Crystal; Space group; System; Functional; ΔHf [eV atom⁻¹]
lutetium manganese gallium germanide LuMn6GaGe5; P-6m2; -; r²SCAN; -0.3
intermetallic Sc3Bi; Pm-3m; -; r²SCAN; -0.4
magnesium zirconium niobium nitride MgZrNb2N4; Pmma; -; r²SCAN; -1.6
LaAcSe2I2; R-3m; -; HSEsol; -2.1
KYP2S6; P21; -; r²SCAN; -1.1
titanium vanadium oxide TiV4O5; P-1; -; r²SCAN; -2.2
Mn3O2F2; C2/m; -; r²SCAN; -2.2
FeO(OH)2; P1; -; r²SCAN+U; -1.1
Ho2Au; I4/mmm; -; r²SCAN; -0.6
sodium platinum arsenide NaPtAs; P21/c; without spin polarization; r²SCAN; -0.6
Sr2MgBi2; Cmc21; -; GGA-PBE; -0.8
silver lanthanum lutetium sulfide Ag2LaLuS4; P-1; -; r²SCAN; -1.6
Pb2ZnTeO6; R-3; -; HSE06; -1.1
cadmium chromium oxide Cd3Cr2O6; C2/m; -; r²SCAN+U; -1.7
strontium nickel cobalt oxide Sr2NiCoO6; C2/m; -; r²SCAN; -1.9
cesium lithium tungsten oxide CsLiWO4; F-43m; -; HSE06; -2.3
calcium phosphide Ca5P8; C2/m; -; r²SCAN; -1.1
WFe4CoAl4; P4/mmm; -; r²SCAN; -0.2
BaSrZr2O3N2; P4/nmm; -; GGA-PBEsol; -2.5
Ti3TaC2N2; R-3m; -; r²SCAN; -1.4
gadolinium zinc chloride GdZnCl5; P4/n; -; r²SCAN; -2.0
potassium palladium aluminum oxide KPd2AlO6; P-31m; -; r²SCAN+rVV10; -1.5
EuSO4; I41/amd; -; r²SCAN; -2.3
SrCd2TeO6; P-1; -; r²SCAN+rVV10; -1.8